First-principles data

When Y4NSe2S (space group P2/m) is calculated with r²SCAN, the resistivity times mean free path along worst axis is 43.0 ×10⁻¹⁶ Ω m².